compound	case	functional	remark	total electron-impact ionization cross section at 100 eV [Å²]	total electron-impact ionization cross section at 200 eV [Å²]	total electron-impact ionization cross section at 500 eV [Å²]	total electron-impact ionization cross section at 1000 eV [Å²]
gaseous SnMe3F	name: fluorotrimethyltin	binary-encounter-Bethe (BEB) theory on Hartree-Fock orbitals with an ωB97M-V threshold	not checked against measurements	12.8	10.3	6.06	3.68
gaseous SiHBr3	name: tribromosilane	binary-encounter-Bethe (BEB) theory on Hartree-Fock orbitals with an ωB97M-V threshold	not checked against measurements	13.4	10.1	5.63	3.34
gaseous CaF2	name: calcium difluoride	binary-encounter-Bethe (BEB) theory on Hartree-Fock orbitals with an ωB97M-V threshold	not checked against measurements	5.24	4.57	2.91	1.83
gaseous SiH2MeCl	name: chloro(methyl)silane	binary-encounter-Bethe (BEB) theory on Hartree-Fock orbitals with an ωB97M-V threshold	not checked against measurements	9.30	7.14	4.07	2.43